Compound, Space group, Case, Method, Remark, Mean electron mass [m_e], experiment
cubic NaAg2AlF6, Fm-3m, at 6 GPa, r²SCAN, -, 0.48, -
tetragonal ordered K0.6Na0.4Br, I4/mmm, -, rSCAN, -, 0.37, -
triclinic C7H9NO2S, P1, at 2 GPa, TASK, doubtful, 2.50, -
trigonal MgMnTeO6, P312, at 8 GPa, r²SCAN, not the ground state, 1.06, -
monoclinic Ga2Te5, C2/c, -, r²SCAN+rVV10, -, 0.31, -
rhombohedral CaAgTeBr, R-3m, same cell size and shape as CaAgTeI, DFT-LDA, -, 0.28, -
monoclinic SnPt3S8, C2/m, -, r²SCAN+rVV10, -, 0.43, -
orthorhombic Cs2PbTe2, Ibam, -2.4% (001) biaxial strain, HSE, -, 1.09, -
Ca2LaAgSe4, Cmmm, -, HSE, doubtful, 0.52, -
triclinic Ga4Al3As7, P1, -, GGA-PBEsol, -, 0.06, -
tetragonal MgMnSe2, P-4m2, -, AM05, -, 1.78, -
α-rhombohedral B, -, "+1.6% uniaxial deformation along [11-20], cell otherwise fixed", HSE, doubtful, 0.65, "unstrained B (β-rhombohedral, R-3m): electron mass = 4.5 m_e"
monoclinic GeF4, C2/c, -, HSE06+D3, -, 0.73, -
hexagonal SrNiO3, P6_3/mmc, +1.5% uniaxial deformation along [1-100], r²SCAN, doubtful, 1.42, -
cubic LiVPtCd, F-43m, -, GGA-PBEsol, doubtful: the gap is so narrow that the bands may be inverted, 0.40, -
monoclinic XeF3, P2_1/c, -, r²SCAN+D3(BJ), -, 1.76, -